## OH-terminated amorphous HfO₂ (6.7 OH nm⁻²), tetrakis(dimethylamido)hafnium adsorbed on a full inhibitor layer of butanoic acid (bound by nPrCOOH + OH* → C4H7O2* + H2O; 5.0 per nm²), 1.19 nm² supercell
r²SCAN+rVV10 results
remark: not checked against measurements; one patch of a glass that a learned potential made
adsorption energy of the intact molecule, negative when bound: -0.70 eV

## Ru(0001) surface covered by a quarter monolayer of oxygen on hcp sites in a (2×2) pattern, tricarbonyl(trimethylenemethane)ruthenium adsorbed on a full inhibitor layer of aniline (bound by aniline → C6H6N* + ½ H2; 4.0 per nm²), less one molecule per cell,, 1.76 nm² supercell
rev-vdW-DF2//r²SCAN+rVV10 results
remark: not checked against measurements
adsorption energy of the intact molecule, negative when bound: -0.82 eV